DFT results

Fr$_2$SeI$_4$ [I4/mmm] | r2SCAN+rVV10 shifted to the HSE06 gap | zero-frequency electronic refractive index 2.12 | electronic dielectric constant 4.48 | real part of the complex refractive index at 589 nm 2.33 | birefringence in the long-wavelength limit 0.563 | optical birefringence at 589 nm 0.805 | threshold energy for direct absorption of 1 per micrometer 2.94 eV
Bi2OS2 [Cmc21] | r2SCAN shifted to the HSE06 gap+SOC | zero-frequency electronic refractive index 3.32 | electronic dielectric constant 11.0 | real part of the complex refractive index at 589 nm 4.34 | birefringence in the long-wavelength limit 0.380 | optical birefringence at 589 nm 0.849 | threshold energy for direct absorption of 1 per micrometer 1.68 eV
Cs$_2$Sc$_2$PaS$_6$ [C2/m] | r2SCAN+rVV10 shifted to the HSE06 gap | zero-frequency electronic refractive index 2.21 | electronic dielectric constant 4.91 | real part of the complex refractive index at 589 nm 2.10 | birefringence in the long-wavelength limit 0.212 | optical birefringence at 589 nm 0.062 | threshold energy for direct absorption of 1 per micrometer 1.65 eV
BaCuPaS$_4$ [P2$_1$/m] | r2SCAN shifted to the HSE06 gap | zero-frequency electronic refractive index 2.92 | electronic dielectric constant 8.54 | real part of the complex refractive index at 589 nm 3.16 | birefringence in the long-wavelength limit 0.344 | optical birefringence at 589 nm 0.558 | threshold energy for direct absorption of 1 per micrometer 1.60 eV
CsNiScBr$_6$ [P312] | r2SCAN+U+rVV10 shifted to the HSE06 gap | zero-frequency electronic refractive index 1.82 | electronic dielectric constant 3.30 | real part of the complex refractive index at 589 nm 1.87 | birefringence in the long-wavelength limit 0.028 | optical birefringence at 589 nm 0.038 | Abbe number (ν$_d$) 21
SrCa$_2$MoN$_4$ [Pbca] | r2SCAN shifted to the HSE06 gap | zero-frequency electronic refractive index 2.33 | electronic dielectric constant 5.43 | real part of the complex refractive index at 589 nm 2.46 | birefringence in the long-wavelength limit 0.026 | optical birefringence at 589 nm 0.030 | Abbe number (ν$_d$) 14
NaCuCoF5 [P-1] | r2SCAN+U shifted to the HSE06 gap | zero-frequency electronic refractive index 1.48 | electronic dielectric constant 2.20 | real part of the complex refractive index at 589 nm 1.50 | birefringence in the long-wavelength limit 0.055 | optical birefringence at 589 nm 0.063 | Abbe number (ν$_d$) 41
Cs2AcBiSe4 [P2/m] | r2SCAN+rVV10 shifted to the HSE06 gap | zero-frequency electronic refractive index 2.53 | electronic dielectric constant 6.39 | real part of the complex refractive index at 589 nm 2.80 | birefringence in the long-wavelength limit 0.183 | optical birefringence at 589 nm 0.316 | threshold energy for direct absorption of 1 per micrometer 2.66 eV
Ba$_2$Sb$_2$S$_5$ [Ima2] | r2SCAN+rVV10 shifted to the HSE06 gap | zero-frequency electronic refractive index 2.74 | electronic dielectric constant 7.51 | real part of the complex refractive index at 589 nm 3.28 | birefringence in the long-wavelength limit 0.130 | optical birefringence at 589 nm 0.235 | threshold energy for direct absorption of 1 per micrometer 1.59 eV
RbMg$_4$As$_2$P [P4/mmm] | r2SCAN+rVV10 shifted to the HSE06 gap | zero-frequency electronic refractive index 2.60 | electronic dielectric constant 6.77 | real part of the complex refractive index at 589 nm 2.92 | birefringence in the long-wavelength limit 0.016 | optical birefringence at 589 nm 0.023 | threshold energy for direct absorption of 1 per micrometer 2.19 eV
CaNpZr$_2$O$_8$ [Cmmm] | r2SCAN shifted to the HSE06 gap | zero-frequency electronic refractive index 2.09 | electronic dielectric constant 4.36 | real part of the complex refractive index at 589 nm 2.15 | birefringence in the long-wavelength limit 0.097 | optical birefringence at 589 nm 0.090 | Abbe number (ν$_d$) 25
Li$_2$WF$_6$ [P4$_2$/mnm] | r2SCAN+U shifted to the HSE06 gap | zero-frequency electronic refractive index 1.57 | electronic dielectric constant 2.45 | real part of the complex refractive index at 589 nm 1.59 | birefringence in the long-wavelength limit 0.021 | optical birefringence at 589 nm 0.028 | threshold energy for direct absorption of 1 per micrometer 5.90 eV